Simulation summary

formula  symmetry  system  method  result
W3Mo2  R-3m  (0001) surface, 13.6 Å film  PBEsol  DOS within ~0.2 eV of E_F 0.615 states/eV per atom
Fe5CoNi4  P4/mmm  -  HSE06  DOS within ~0.2 eV of E_F 0.483 states/eV per atom; spin polarisation near the Fermi level -61.26 %; maximum atom-resolved spin moment 3.213 Bohr magnetons
TaPt2S2Se4  Cm  sheet, 2 layers  r²SCAN+rVV10  DOS within ~0.2 eV of E_F 0.430 states/eV per atom
Y₃CoTe  P2₁/m  (010) slab, 9.7 Å film  r2SCAN  DOS within ~0.2 eV of E_F 0.846 states/eV per atom